Simulation summary

## Al2YBiO6 (Cm)
MS1 results
remark: doubtful: it includes the strain energy of another functional's geometry
energy of mixing from AlBiO3 and AlYO3 in the C2/m structure: 38.12 meV/atom